Simulation summary

Crystal; Space group; Method; Remark; Energy of mixing from InAlS2 and InAlSe2 in the C2/m structure [meV/atom]
monoclinic Al2In2SSe3; Cm; GGA-PBEsol; doubtful: the cell and its end members may not have kept one structure; 6.520
InAlSeS; Cm; GGA-PBEsol; doubtful: the cell and its end members may not have kept one structure; 5.249